crystal; symmetry; case; functional; result
TaVGe4; C2/m, #12; -; r2SCAN; avg. Im ε_inter for λ from 800 to 2500 nm 26
Sc3Co2In; P4/mmm, #123; -; r2SCAN; net magnetic moment μ 0.22 μB/atom
La2IrPt3Sn4; P-4m2; 193Ir Mössbauer spectrum; r2SCAN; isomer shift (IS) at the Ir site relative to Ir metal -0.56 mm/s
CsHoZnSe3; Cmcm, #63; -; r2SCAN+rVV10; centroid of the occupied Se 4p PDOS (E_VBM = 0) -1.82 eV
TlMg2In2Cl7; C2/m, #12; -; r2SCAN+rVV10 shifted to the HSE06 gap; "index of refraction for b-polarized light (589 nm) 2.04; refractive index n for 589 nm light polarised at 48° to the c axis 2.04; index of refraction at 37° to the a-axis for a wavelength of 589 nm 2.05"
LaTaAsO; P4/nmm, #129; -; r2SCAN; "optical absorption per unit volume of a small spherical particle in water between 400 and 700 nm 7.9 μm²/μm³; optical absorption per unit volume of a small spherical particle in water between 700 and 1350 nm 6.3 μm²/μm³"
Mg4Ag4Zn3; I4/mmm, #139; -; r2SCAN; "reflectance at 450 nm 73 %; reflectance at 550 nm 76 %; reflectance at 633 nm 73 %; reflectance at 650 nm 73 %"
Sr2CoRhIn4; Amm2, #38; -; r2SCAN; ΔE_f -0.40 eV atom⁻¹